Calculated properties

The reaction O-H* + HfCl4 → O-HfCl3* + HCl at a full inhibitor layer of ethanol (bound by EtOH + OH* → C2H5O* + H2O; 4.5 per nm²), less one molecule per cell, on monoclinic ZrO<sub>2</sub>(-111), hydroxylated (4.5 bridging OH per nm²) (lateral cell area 1.33 nm², under 10 Pa of gas) was studied in transition-state theory on rev-vdW-DF2//r2SCAN+rVV10 (remark: not checked against measurements; from a constrained structure, not a true saddle; the true top may be higher; with estimated vibrations), where its Arrhenius activation energy of the reaction from the adsorbed state (250 °C) equals 0.66 eV, its log10 of the rate constant of the reaction from the adsorbed state in s⁻¹ (250 °C) equals 6.8 and its log10 of the reaction probability per collision (250 °C) equals 0.0.

the homogeneous gas-phase silylation step Al(C<sub>2</sub>H<sub>5</sub>)<sub>3</sub> + Si<sub>2</sub>H<sub>6</sub> → Al(C<sub>2</sub>H<sub>5</sub>)<sub>2</sub>(SiH<sub>3</sub>) + SiH<sub>3</sub>CH<sub>2</sub>CH<sub>3</sub> was studied in ωB97M-V//ωB97X-D3(BJ) (remark: not checked against measurements), where its reaction enthalpy at 298 K equals -6.7 kJ/mol, its Gibbs energy of reaction at 100 °C and 1 bar equals -15.2 kJ/mol, its Gibbs energy of reaction at 200 °C and 1 bar equals -17.5 kJ/mol, its Gibbs energy of reaction at 300 °C and 1 bar equals -19.7 kJ/mol and its Gibbs energy of reaction at 400 °C and 1 bar equals -21.8 kJ/mol.

Within LAK, RhBe in Pm-3m (remark: not checked against measurements) is found to have a Fermi surface area summed over both spins of 54.2 Å⁻², a mean Fermi velocity of 8.90 ×10⁵ m/s and a density of states at the Fermi level of 0.584 states/(eV atom).

Within r²SCAN, an O atom (bonded to 1 In and 2 Ga; 3.42 Å from the defect) at an O vacancy (charge +2; the missing O was bonded to 3 In and 1 Ga; nearest metals Ga at 2.0 Å, In at 2.3 Å, In at 2.5 Å, In at 2.7 Å and In at 3.3 Å) in amorphous ternary oxide containing indium and gallium in a mole ratio of 1 to 1 (remark: not checked against measurements; a learned potential made the glass; without the cell's charged background, about 0.2 eV higher per unit of positive charge; with the core hole its sign may differ) is found to have an initial-state O 1s binding-energy shift (relative to its element's mean in the defect-free film) of -0.22 eV and an initial-state O 1s binding-energy shift (relative to the same atom without the defect) of 0.20 eV.

Within optB88-vdW//r2SCAN+rVV10, the reaction CF3COOH → O2CCF3* + H* on clean Ru(0001) (surface cell area 1.01 nm²) (remark: r2SCAN+rVV10 missed its lab check on barriers) is found to have an activation barrier (from the adsorbed state) of 0.53 eV and a transition-state energy (relative to the separated reactants) of -0.59 eV.

Within ωB97M-V/SMD//B3LYP-D4, the Si(SiH<sub>3</sub>)<sub>3</sub>-SiH<sub>3</sub> + CH3CO3H reaction (aqueous Si-Si oxidation, cluster model of Si) (single-step oxidation in 1 M etchant, 3 extra water molecules treated explicitly) (remark: this method missed its lab check) is found to have a Gibbs energy of the reactant complex relative to the separated reactants (25 °C) of 23.0 kJ/mol, a Gibbs energy of the transition state relative to the separated reactants (2 Si-O bonds form, Si-Si breaks, O-O breaks and 3 H transfers, 25 °C) of 108.0 kJ/mol and a Gibbs energy of the product complex relative to the separated reactants (25 °C) of -445.6 kJ/mol.

Within r²SCAN, hcp Ca in P63/mmc (remark: not checked against measurements) is found to have a product ρλ of resistivity and mean free path (constant mean free path, along a) of 17.9 ×10⁻¹⁶ Ω m², a product ρλ of resistivity and mean free path (constant mean free path, along c) of 14.1 ×10⁻¹⁶ Ω m² and a product ρλ of resistivity and mean free path (constant mean free path, averaged over directions) of 16.4 ×10⁻¹⁶ Ω m².

the gas-phase dissociative electron attachment e⁻ + InH2(OMe) → InH2⁻ + OCH3 was studied in CCSD(T)//ωB97X-D3(BJ) (remark: not checked against measurements), where its thermochemical threshold energy at 0 K equals 2.01 eV.

Within rev-vdW-DF2, adsorbed CH<sub>3</sub>CN on Si-terminated CoSi<sub>2</sub>(111) is found to have a C-N bond length within the adsorbate of 1.31 Å.

Within B2GP-PLYP-D3(BJ)//ωB97X-D3(BJ), the gas-phase dissociative electron attachment e⁻ + MoCpH(CO)3 → MoCp(CO)3⁻ + H (remark: not checked against measurements) is found to have a thermochemical threshold energy at 0 K of 0.10 eV.

Within PBEsol on HSE06 geometries, Ni at a substitutional site in diamond cubic Si in Fd-3m (charge -2, spin 1, about C3v symmetry, nucleus: Ni with 4 Si at 2.25 to 2.26 Å, part of the defect and with the most spin) (remark: transition-metal guests' couplings missed their lab check; much of the isotropic part may be the PAW potential's error; the orbital term is left out, and may be large) is found to have an isotropic ⁶¹Ni hyperfine coupling a of 3.46 MHz.

An O atom (bonded to 3 Ga; 3.82 Å from the defect) at an O vacancy holding two H (charge +2; as one H on metal and a hydroxyl; the missing O was bonded to 2 In and 1 Zn; nearest metals In at 2.0 Å, In at 2.3 Å, Zn at 2.7 Å, Ga at 3.4 Å and Ga at 3.6 Å) in amorphous InGaZnO4 was studied in HSE06 on r2SCAN geometries (remark: such values missed their lab check; a learned potential made the glass; the structure isn't a minimum in HSE06), where its quadrupole coupling C_Q of ¹⁷O equals 5.20 MHz.

Within r2SCAN+rVV10, the HfCl<sub>4</sub>/β-Ga<sub>2</sub>O<sub>3</sub>(010) adsorption system, bare surface (coverage 0.73 per nm², reacted: split into HfCl3 (on Ga and O) and Cl (on Ga), 1 Hf-Cl bond opened) (remark: not checked against measurements; the surface is metastable, as it has a lower form; other products may be lower) is found to have a reactive adsorption energy from the gas (negative if exothermic) of -4.47 eV.

the sublimation Cu3(C5H7N2)3(s) → Cu3(C5H7N2)3(g) (C5H7N2 has SMILES Cc1cc(C)[n-]n1) (P-1 molecular crystal with 2 formula units in the primitive unit cell) was studied in rev-vdW-DF2 (remark: this method missed its lab check on differences between like compounds; this functional's sublimation energies depend on the pseudopotentials), where its static sublimation energy (no vibrations) equals 181.4 kJ/mol, its sublimation enthalpy at 298 K (estimated as the static energy minus 2RT) equals 176.4 kJ/mol, its energy to separate the crystal into unrelaxed molecules equals 189.0 kJ/mol and its energy change of a free molecule on relaxing from its shape in the crystal equals -7.6 kJ/mol.

the IrCl2(OH) + Cl⁻ channel of DEA to gaseous IrCl3(OH) was studied in PBE0-D3(BJ)//ωB97X-D3(BJ) (remark: not checked against measurements; a ground state's spin is unsure), where its thermochemical threshold energy at 0 K equals -1.00 eV.

Within ωB97X-D3(BJ), the transition state of the gas-phase ligand exchange SnCl4 + BH3 → SnHCl3 + BH2Cl (singlet path) is found to have a B-Cl distance (forming bond) of 2.01 Å and a B-Cl Mayer bond order (forming bond) of 0.72.